DFT results

## argutite (germanium oxide), chromium incorporated on the germanium sublattice (Cr_{Ge}), lowest-energy structure taken separately for each charge
HSE06 results
remark: the supercell may bias an open shell's anisotropy; not checked against measurements
transition level above the valence band top at a hydrostatic volume change of -1.5% (+1/0): 0.223 eV
transition level above the valence band top at a hydrostatic volume change of +1.5% (+1/0): 0.208 eV
transition level above the valence band top at -2% biaxial strain in the (001) plane (+1/0): 0.221 eV
transition level above the valence band top at +2% biaxial strain in the (001) plane (+1/0): 0.277 eV
transition level above the valence band top at -1% strain under uniaxial stress along [100] (+1/0): 0.217 eV
transition level above the valence band top at +1% strain under uniaxial stress along [100] (+1/0): 0.224 eV

## zinc-blende gallium monoarsenide (space group F-43m), defect pair of a gallium-site vacancy and sulfur incorporated on the arsenic sublattice (V_{Ga}–S_{As}), lowest-energy structure taken separately for each charge
HSE06 results
transition level above the valence band top at a hydrostatic volume change of -1.5% (-1/-2): 0.489 eV
transition level above the valence band top at a hydrostatic volume change of +1.5% (-1/-2): 0.511 eV
transition level above the valence band top at +2% biaxial strain in the (001) plane in the most favourable orientation (-1/-2): 0.416 eV
transition level above the valence band top at -1% strain under uniaxial stress along [110] in the most favourable orientation (-1/-2): 0.472 eV
transition level above the valence band top at +1% strain under uniaxial stress along [110] in the most favourable orientation (-1/-2): 0.484 eV

## alpha-aluminium oxide, defect pair of an interstitial hydrogen atom and zirconium incorporated on the aluminum sublattice (Hᵢ–Zr_{Al}), lowest-energy structure taken separately for each charge
HSE06 results
remark: the pair may not be bound; not checked against measurements
transition level above the valence band top at a hydrostatic volume change of -1.5% (+2/0): 4.216 eV
transition level above the valence band top at a hydrostatic volume change of +1.5% (+2/0): 4.302 eV
transition level above the valence band top at -2% biaxial strain in the (001) plane (+2/0): 4.329 eV
transition level above the valence band top at +2% biaxial strain in the (001) plane (+2/0): 3.991 eV
transition level above the valence band top at -1% strain under uniaxial stress along [100] in the most favourable orientation (+2/0): 4.292 eV
transition level above the valence band top at +1% strain under uniaxial stress along [100] in the most favourable orientation (+2/0): 4.222 eV

## monoclinic zirconium oxide, defect pair of titanium incorporated on the zirconium sublattice and nitrogen incorporated on the oxygen sublattice (Ti_{Zr}–N_{O}), lowest-energy structure taken separately for each charge
HSE06 results
remark: the supercell may bias an open shell's anisotropy; its two charges lie on unlike sites or axes; not checked against measurements
transition level above the valence band top at a hydrostatic volume change of -1.5% (+2/-1): 2.023 eV
transition level above the valence band top at -2% biaxial strain in the (001) plane (+2/-1): 2.117 eV
transition level above the valence band top at -1% strain under uniaxial stress along [100] (+2/-1): 2.047 eV
transition level above the valence band top at +1% strain under uniaxial stress along [100] (+2/-1): 2.005 eV